Simulation summary

Calculations on Mn2TiS6 [C2/m] with DFT (LDA) yield a density of states N(E) averaged over approximately EF ± 0.2 eV of 0.379 states/eV per atom, a DOS spin polarization near EF of -23.49 % and a maximum local spin moment of 2.656 μB.
Calculations on PdNi5CoSb [I212121] with DFT-r2SCAN yield a mean atomic volume of 12 Å³/atom.
Calculations on neutral W on the Mo site (WMo) (next to 6 Se) in Mo3WSe7Te [Pm] (24-site supercell) with B1WC yield a calculated largest spacing between adjacent energy levels near the Fermi level of 1.599 eV and a calculated electronic gap between occupied and empty levels of 1.599 eV.
Calculations on P substituting for C (PC) in TiHf4C2N3 [Immm] (1 out of 6) with MACE-MPA-0 (machine-learned potential) yield a ΔE_sub of 1.4 eV.
Calculations on S substituting for O (S_O) (site 12 of 13) in V3Ta3O13 [Cm] (1 out of 26) with DFT-PBEsol (remark: doubtful: it relaxed to a cell whose proportions differ from the given one's by over 8%) yield a total magnetic moment per cell of 8 μB and a maximum local spin moment of 1.165 μB.
Calculations on Sn substituting for In (SnIn) (site 1 of 5) in Ga3In5P8 [P1] (1 out of 10) with r2SCAN+rVV10 (remark: doubtful) yield a ΔE_sub of 1.5 eV.
With DFT-HSE06, we obtain for Al8NiCoPt2Ru4 [I4/mmm] (remark: doubtful) a net magnetization of 0.0 μB per atom.
Calculations on an isolated sheet of PtHf4S10 [C2/m] (layer number N = 1) with r2SCAN+D3(BJ) yield an ionisation energy of 6.6 eV.
With PET-MAD-S 1.6 (machine-learned potential), we obtain for Al3InP2Sb2 [R3m] a min. optical phonon freq. at Γ (imag. as negative) of 38.86 cm^-1.
Calculations on the neutral Gd vacancy (VGd) (site 1 of 4) in Gd2Ge2O7 [P1] (supercell size: 44 atoms, reference: pure elements) with DFT-r2SCAN (remark: doubtful: it includes the strain energy of another functional's geometry) yield a formation energy E_f of 14.6 eV.
With r2SCAN-L, we obtain for NbZr2HfN4 [R-3m] a density of states N(E) averaged over approximately EF ± 0.2 eV of 0.363 states/eV per atom.
With DFT-PBEsol, we obtain for ZnPt2ScSr (100) [I-4m2] (film thickness 10.4 Å) a density of states N(E) averaged over approximately EF ± 0.2 eV of 0.445 states/eV per atom.